Simulation summary

(2,4-dimethylpentadienyl)(ethylcyclopentadienyl)ruthenium adsorbed on bare RuAl(110), coverage 1.00 per nm², intact by r2SCAN+rVV10 (remark: partly dissociated, with a bond stretched by over 18%) -> largest Δd(Ru-C) on adsorption 1.841 Å, largest Δd(C-H) on adsorption 0.116 Å